First-principles data

Crystal, Space group, Case, Theory, Remark, Result
trigonal Al3Ni2, P-3m1, "vacancy on the Al sublattice adjacent to a N interstitial (V_Al–N_i), V_Al at Wyckoff 2d", GGA-PBEsol, "not checked against measurements; a lower pair with a displaced host atom isn't counted; only metastable, as the same atoms are lower as a pair", "formation energy relative to the most stable N site in the extreme Ni-rich limit, where a native defect has zero formation energy 2.23 eV; formation energy relative to the most stable N site in the extreme Al-rich limit, where a native defect has zero formation energy 3.66 eV; formation energy relative to the most stable N site, at the midpoint of the chemical potential range 2.90 eV"
tetragonal niobium trialuminide, I4/mmm, "vacancy on the Al sublattice adjacent to a N interstitial (V_Al–N_i), Al vacancy on the 4d site, D0_22 structure", GGA-PBEsol, not checked against measurements, "formation energy relative to the most stable N site in the extreme Al-rich limit, where a native defect has zero formation energy 2.87 eV; formation energy relative to the most stable N site in the extreme Nb-rich limit, where a native defect has zero formation energy 0.68 eV; formation energy relative to the most stable N site, at the midpoint of the chemical potential range 1.19 eV"
ZrSi, Cmcm, interstitial N next to a vacancy of Zr, GGA-PBEsol, not checked against measurements, "formation energy relative to the most stable N site in the extreme Zr-rich limit, where a native defect has zero formation energy 6.60 eV; formation energy relative to the most stable N site in the extreme Si-rich limit, where a native defect has zero formation energy 0.47 eV; formation energy relative to the most stable N site, at the midpoint of the chemical potential range 2.71 eV"
Al3Zr, I4/mmm, "interstitial N next to a vacancy of Al, vacancy on the 4e Al site, D023 structure", GGA-PBEsol, not checked against measurements, "formation energy relative to the most stable N site in the extreme Al-rich limit, where a native defect has zero formation energy 1.81 eV; formation energy relative to the most stable N site in the extreme Zr-rich limit, where a native defect has zero formation energy 0.37 eV; formation energy relative to the most stable N site, at the midpoint of the chemical potential range 0.81 eV"